With B3LYP-D4/C-PCM with no outer waters, we obtain for aqueous [VO(C6H4O2)(OH)2(H2O)]⁻ (distorted octahedral, singlet, ligand bound by 2 phenolic O; ligand, in any protonation state: catecholate) a shortest bond length from V to the ligand's phenolic O of 1.944 Å, a longest bond length from V to the ligand's phenolic O of 1.952 Å, a V–O bond length for the oxo ligand of 1.595 angstrom, a d_min(V–OH) of 1.834 angstrom, a d_max(V–OH) of 1.839 angstrom and a length of the V–O(aqua) bond of 2.788 angstrom.